DFT results

Crystal & Symmetry & Case & Theory & Remark & Result \\
\hline
perovskite AlNSc$_3$ & - & - & r2SCAN & - & mass density 3.42 g/cc; energy above the convex hull of competing phases -81 meV per atom; atomisation energy per atom 5.29 eV/atom; electronic density of states at the Fermi level N(E$_F$) 0.48 per eV per atom \\
BaCu$_3$Se$_3$ & Immm & (103) slab & r2SCAN & - & specific surface energy 0.3 J/m² \\
ordered Hf$_{0.5}$Zr$_{0.5}$Ru & Fm$\bar{3}$m & - & r2SCAN & - & formation energy -0.8 eV/atom \\
CoMn$_8$ & I4/mmm & - & r2SCAN, for the best-conducting or the mean polarisation & above a zero of ε1 at 1.32 eV that is too damped to count & first plasmon energy E$_p$ (best-conducting or mean polarisation) 14.37 eV \\
BaGa$_4$O$_7$ & C2/c & - & HSE06 & - & computed direct band gap 4.25 eV; bandgap calculated with spin–orbit coupling (SOC) 4.25 eV \\
ilmenite zinc tin trioxide & - & temperature: 300 & PBEsol & - & maximum directional κ$_{lat}$ at T = 300 K from the phonon BTE with PBEsol force constants 6.60 W m⁻¹ K⁻¹; average lattice thermal conductivity of the isotopically pure crystal at 300 K (BTE, PBEsol) 6.23 W m⁻¹ K⁻¹; four-phonon scattering fraction for heat-carrying phonons at 300 K (BTE, PBEsol) 14.2 %; PBEsol BTE phonon MFP at 50% thermal conductivity accumulation at 300 K 42.7 nm; a-axis lattice thermal conductivity at 300 K (BTE, PBEsol) 6.60 W m⁻¹ K⁻¹; lattice thermal conductivity along the b axis at 300 K from the Boltzmann transport equation with PBEsol 6.60 W m⁻¹ K⁻¹ \\
AgP$_3$S$_6$ & P2/c & - & r2SCAN & - & formation energy -0.2 eV/atom \\
Mn$_2$Ta$_3$ & I4/mmm & - & r2SCAN & - & formation energy -0.1 eV/atom \\
CN$_3$Zr$_4$ & R$\bar{3}$m & - & G0W0@r2SCAN & - & inelastic lifetime τ of 2 eV electrons in the G0W0 approximation 6.7 fs; mean free path for inelastic scattering of 2 eV electrons at the G0W0 level 5.5 nm; mean free path for inelastic scattering of 5 eV electrons at the G0W0 level 0.9 nm; quasihole lifetime at 2 eV from one-shot GW 12.6 fs; G0W0 hole inelastic mean free path at 2 eV 6.3 nm \\
RuSb & Pnma & - & PBEsol & - & formation energy -0.1 eV/atom \\
LaNaSe$_4$ & P4/nbm & - & strained cells' stresses (r2SCAN+rVV10) & - & longitudinal elastic modulus (AMSET input) 69 GPa \\
FeSi-type ruthenium monosilicide & - & - & PBEsol, with HSE06's band energies & - & acoustic phonon contribution to electron resistivity (to the nearest 5%) 30 %; electron momentum relaxation time 11 fs; electron mobility along the highest-mobility axis (full matrix elements) 9 cm² V⁻¹ s⁻¹; absolute value of the Seebeck coefficient S at n = 10¹⁸ cm⁻³ (n-type, same model) 760 μV K⁻¹; HSE06 electron DOS effective mass 15.29 mₑ; electron mobility weighted by the density-of-states effective mass to the power 3/2 550 cm² V⁻¹ s⁻¹ \\